Task: estimate the r2SCAN+rVV10 result for cubic Li₄CuCl₃ in Pm3̄m, #221.
Answer: m_h* along the heaviest direction 0.99 m_e, vertical energy spacing from the valence band edge to the next band below 0.60 eV, smallest vertical gap to the next band up among states near the conduction band edge 0.85 eV and closest approach in energy of the top valence band to the next lower band around the VBM 0.50 eV